Computed values

compound, method, remark, thermochemical threshold energy at 0 K [eV]
gas-phase DEA channel Co(CF3)(CO)3 + e⁻ → Co(CO)3 + CF3⁻, r2SCAN-D4//ωB97X-D3(BJ), not checked against measurements; the double hybrid and the other functionals disagree; a ground state's spin is unsure, 0.48